Computed values

Q: What does r²SCAN+rVV10 give for R-3m LiPb(11-20) on Pm-3m KZnF3(110), fit 2 (remark: this method failed a lab check: work of separation)?
A: The interfacial work of separation is 0.689 J/m2.